DFT results

Co<sub>4</sub>W<sub>4</sub>B<sub>3</sub>C [Pm] by r²SCAN → formation energy -0.21 eV/atom
TiZr<sub>3</sub>O [Pm-3m] by RPA on RPBE's orbitals, for r2SCAN+rVV10's lowest face → surface energy by the RPA 1.79 J/m²
AsS<sub>7</sub> [P1] by r2SCAN+rVV10 → magnetic moment 0.00 μB/atom
(01-13) Pt<sub>2</sub>W<sub>2</sub>C surface [P-3m1] by r²SCAN → work function 4.45 eV
VHf<sub>7</sub>Sr<sub>16</sub>O<sub>32</sub> [P2/m] by PBE0 → volume 15.0 Å³/atom
Cs<sub>7</sub>Fe<sub>8</sub>Ge<sub>15</sub>O<sub>48</sub>As [P1] by r2SCAN+U → density 3.83 g/cm³
titanium monoantimonide [P2<sub>1</sub>3] by r²SCAN → density 7.18 g/cm³, energy above competing phases 34 meV/atom, cohesive energy 4.15 eV/atom, states at Fermi level 0.53 per eV per atom
Zn<sub>12</sub>Mg<sub>4</sub>AcNaN<sub>12</sub> [P312] by r2SCANh → computed band gap 1.36 eV
AlGa<sub>11</sub>O<sub>18</sub> [Cm] by r2SCAN+rVV10 → density 5.79 g/cm³, energy above competing phases 6 meV/atom
Ca<sub>3</sub>Ge<sub>4</sub> [Immm] by r²SCAN → density 4.08 g/cm³, energy above competing phases 65 meV/atom, cohesive energy 3.72 eV/atom, states at Fermi level 0.37 per eV per atom
H3P7O9 [P-1] by r2SCAN+rVV10 → depth of the self-trapped hole's level 0.75 eV, hole self-trapping energy 0.26 eV
MoB2O6 [Pmn21] by r2SCAN+U → shear modulus 27 GPa, Young's modulus 62 GPa